[B2GP-PLYP-D3(BJ)//ωB97X-D3(BJ)] gas-phase dissociative electron attachment e⁻ + RhCp(CO)(NCMe) → RhCp(NCMe)⁻ + CO, NCMe: acetonitrile (remark: not checked against measurements): thermochemical threshold energy at 0 K = 2.33 eV
[PBE0-D3(BJ)//ωB97X-D3(BJ)] gas-phase ion-pair formation e⁻ + Si(OMe)2(OEt) → Si(OMe)(OEt)⁺ + OCH3⁻ + e⁻ (remark: not checked against measurements): thermochemical threshold energy at 0 K = 9.68 eV
[ωB97M-V//ωB97X-D3(BJ)] CFCl⁺ + H + 2e⁻ channel in electron ionization of gaseous CHFCl (remark: not checked against measurements): thermochemical threshold energy at 0 K = 13.28 eV
[CCSD(T)//ωB97X-D3(BJ)] gas-phase ion-pair formation e⁻ + Te(OMe)2 → Te(OMe)⁻ + OCH3⁺ (rearranged) + e⁻ (remark: not checked against measurements): thermochemical threshold energy at 0 K = 7.71 eV
[ωB97M-V//ωB97X-D3(BJ)] dipolar dissociation (DD) channel e⁻ + BBrI₂ → I⁻ + [BBrI]⁺ + e⁻ (gas phase) (remark: not checked against measurements): thermochemical threshold energy at 0 K = 7.29 eV
[ωB97M-V//ωB97X-D3(BJ)] SnO⁺ + Br + 2e⁻ channel in electron ionization of gaseous SnOBr (remark: not checked against measurements): thermochemical threshold energy at 0 K = 10.83 eV
[PBE0-D3(BJ)//ωB97X-D3(BJ)] I atom elimination upon electron attachment to isolated NI₃ yielding NI₂⁻ as fragments held weakly together (remark: not checked against measurements): thermochemical threshold energy at 0 K = -1.53 eV
[B2GP-PLYP-D3(BJ)//ωB97X-D3(BJ)] gas-phase dissociative electron attachment e⁻ + CuH(acac) → Cu(acac)⁻ + H, acac: acetylacetonato (remark: not checked against measurements; the double hybrid and the other functionals disagree): thermochemical threshold energy at 0 K = 0.92 eV
[ωB97M-V//ωB97X-D3(BJ)] gas-phase dissociative electron attachment e⁻ + InMe(OH2) → In(OH2)⁻ (as loosely held pieces) + CH3 (remark: not checked against measurements): thermochemical threshold energy at 0 K = 1.89 eV
[B2GP-PLYP-D3(BJ)//ωB97X-D3(BJ)] gas-phase ion-pair formation e⁻ + AlBr3(OMe2) → AlBr3⁻ + Me2O⁺ + e⁻ (remark: not checked against measurements): thermochemical threshold energy at 0 K = 9.70 eV
[B2GP-PLYP-D3(BJ)//ωB97X-D3(BJ)] dipolar dissociation (DD) channel e⁻ + RuH₂(PF₃)₃ → H⁻ + [RuH(PF₃)₃]⁺ + e⁻ (gas phase) (remark: not checked against measurements): thermochemical threshold energy at 0 K = 9.83 eV
[r²SCAN-D4//ωB97X-D3(BJ)] gas-phase DEA reaction ReO₂Cl + e⁻ → ReO₂ + Cl⁻ (remark: not checked against measurements): thermochemical threshold energy at 0 K = 1.23 eV